Calculated properties

Q: What does r2SCAN give for a neutral indium-on-magnesium antisite defect in SrMg4In8 in No. 12 (26-atom host supercell)?
A: The density of electronic states g(E) within roughly 0.4 eV on either side of the Fermi level is 0.402 states/eV per atom.

Task: estimate the HSE06 result for a neutral vacancy on the tungsten sublattice in ZrV4W in No. 216 (24-atom host supercell).
Answer: density of electronic states g(E) within roughly 0.4 eV on either side of the Fermi level 0.720 states/eV per atom

Q: What does OFR2 give for substitutional magnesium on the indium site in Sr3Ag9In2 in No. 12 (substitution level 1/4)?
A: The density of electronic states g(E) within roughly 0.4 eV on either side of the Fermi level is 0.421 states/eV per atom.

Q: What does PBEsol give for substitutional indium on the germanium site (site 3 of 3) in Sr2Pt3ZnGe4 in No. 21 (substitution level 1/12)?
A: The density of electronic states g(E) within roughly 0.4 eV on either side of the Fermi level is 0.416 states/eV per atom.

Task: estimate the PBEsol result for substitutional magnesium on the titanium site in TiRh7 in No. 225 (substitution level 1/4).
Answer: density of electronic states g(E) within roughly 0.4 eV on either side of the Fermi level 0.990 states/eV per atom

Task: estimate the HSE12 result for a neutral vacancy on the titanium sublattice in Ti4NbN4 in No. 87 (36-atom host supercell).
Answer: density of electronic states g(E) within roughly 0.4 eV on either side of the Fermi level 0.301 states/eV per atom

Task: estimate the HSE06 result for a neutral Pt-on-Ru antisite in TaRuPt2 in P4/mmm (32-atom cell).
Answer: density of electronic states g(E) within roughly 0.4 eV on either side of the Fermi level 0.382 states/eV per atom

Q: What does HSE06 give for Ba2SrIn in No. 123?
A: The density of electronic states g(E) within roughly 0.4 eV on either side of the Fermi level is 0.815 states/eV per atom, the GH is 9.39 GPa, the Young's modulus (Voigt–Reuss–Hill average) is 23.00 GPa, the single-crystal elastic constant C11 is 27.47 GPa, the single-crystal elastic constant C12 is 8.83 GPa and the single-crystal elastic constant C13 is 9.83 GPa.

Task: estimate the TM result for substitutional boron on the carbon site (site 1 of 2) in Ti4AlC3 in No. 194 (with 5.56% boron).
Answer: density of electronic states g(E) within roughly 0.4 eV on either side of the Fermi level 0.294 states/eV per atom

Q: What does optB88-vdW give for ruthenium diboride in No. 59?
A: The density of electronic states g(E) within roughly 0.4 eV on either side of the Fermi level is 0.255 states/eV per atom.

Task: estimate the HSE06 result for a neutral vacancy on the calcium sublattice in CaPdPtGe2 in No. 119 (25-atom host supercell).
Answer: density of electronic states g(E) within roughly 0.4 eV on either side of the Fermi level 0.403 states/eV per atom

Q: What does HSE06 give for ScGaAl in No. 62?
A: The density of electronic states g(E) within roughly 0.4 eV on either side of the Fermi level is 0.439 states/eV per atom.